DFT-r2SCAN predicts that cubic yttrium lead carbide (Y3PbC) (space group Pm-3m) (remark: metallic, and in good metals electrons carry most of the heat) has a ratio of bulk modulus to shear modulus of 1.30, a longitudinal speed of sound of 4.97 km s⁻¹, a v_t of 3.06 km s⁻¹, a mean acoustic wave velocity of 3.38 km s⁻¹, a Debye temperature θ_D of 350 K and a minimum lattice thermal conductivity of 0.75 W/(m·K).